| Compound | System | Theory | Remark | Infrared intensity (per cell, summed over both in-plane directions) [km/mol] |
|---|---|---|---|---|
| hydroxylated α-cristobalite SiO<sub>2</sub>(101) (single silanols, 4.9 OH/nm²) | band of the bend of OH bonded to Hf and Si (one mode per cell) at the reacting site before the step O-HfCl3* + glycol → O-HfCl2(OCH2CH2OH)* + HCl (earlier: HfCl4 binds at O-H and loses Cl as HCl), computational cell 1.6 nm² in area | PBEsol | not checked against measurements; rough, from few k-points | 120 |